DFT results

crystal  symmetry  functional  result
hexagonal AlS  P6₃/mmc, no. 194  strained cells' levels (r²SCAN, without spin-orbit coupling)  CBM deformation potential E_def 2.9 eV
tetragonal CuNiMnO₄  P4₃22, no. 95  derived from displacements and Berry phases for the dielectric response (r²SCAN+U)  lowest polar phonon frequency 65 1/cm
tetragonal Cs₃PdF₅(110) slab  P4/mbm, no. 127  r²SCAN+rVV10  γ_surf 0.4 J/m^2
cubic Cs₂GeF₆  Fm-3m, no. 225  DFT (r2SCAN)  electron effective mass 0.59 m₀
monoclinic Fe₂(SeO₄)₃  P2₁/c, no. 14  r²SCAN+U  computed Eg (direct) 2.80 eV
tetragonal SnVO₄  I4₁md, no. 109  r²SCAN+U  V/N 11 Å³ per atom
rhombohedral CdGa₄Sb₄S  R3m, no. 160  r²SCAN+rVV10  magnetic moment 0.0 μ_B/atom
Lu2MgS4  Fd-3m  hybrid DFT (HSE06)  formation energy per atom -2.1 eV per atom
orthorhombic Pt₂InGa  Pmmn, no. 59  r²SCAN, from the optical spectrum  plasma frequency of the conduction electrons 6.30 eV
GdCu2O4  C2/c  r²SCAN+U  computed Eg (direct) 0.72 eV; computed SOC-corrected band gap 0.72 eV
MgB  R-3m  DFT (r2SCAN)  r2SCAN pairing gap variation over the Fermi surface, with spin-orbit correction if any 329 %; London magnetic penetration depth of the defect-free crystal (r2SCAN plus any SOC correction) 40 nm; r2SCAN superconducting coherence length in the clean limit, including any spin-orbit correction 863 nm; λ⟨ω²⟩ (r2SCAN, with any SOC correction) 1814 meV²; logarithmic moment ω_log of the Eliashberg spectral function at the r2SCAN level, after any spin-orbit correction 56.4 meV
tetragonal Cs₅Te₃  I4/m, no. 87  DFT (r2SCAN)  mass density 4.37 g/cm³; decomposition energy ΔEd (compound minus competing phases) -7 meV per atom; cohesive energy 2.49 eV per atom